Calculated properties

| compound | case | functional | remark | O 1s XPS binding energy shift vs. the mean over O atoms in the defect-free film [eV] |
|---|---|---|---|---|
| amorphous In-Ga-Zn-O (In:Ga:Zn = 1:1:2) | O atom (neighbours Zn at 1.98 Å (which has 3 O), In at 2.08 Å (6 O), In at 2.16 Å (6 O); 3.37 Å from the defect) at an O vacancy (charge 0; the missing O was bonded to 1 In and 2 Zn; nearest metals In at 1.8 Å, Zn at 1.8 Å, Zn at 2.2 Å, Zn at 2.8 Å and In at 3.4 Å) | LAK ΔSCF on r2SCAN geometries | not checked against measurements; a learned potential made the glass | -1.13 |